First-principles data

| compound | space group | case | method | result |
|---|---|---|---|---|
| NbO2 | I41/amd | -3% biaxial strain in the (001) plane | AM05 | electronic density of states near the Fermi level (within about 0.2 eV) 0.207 states/eV per atom |
| orthorhombic MnRhNiGa | Pmmm | - | PBEsol | electronic density of states near the Fermi level (within about 0.2 eV) 0.405 states/eV per atom; average Fermi velocity 4.320 10⁵ m/s; DOS spin polarization near EF 2.90 %; highest spin magnetic moment among all atomic sites 3.507 Bohr magnetons; magnetocrystalline anisotropy energy E_MCA (positive favors an easy axis) -0.117 meV per atom; MAE density (easy axis if positive) -1.471 MJ/m³ |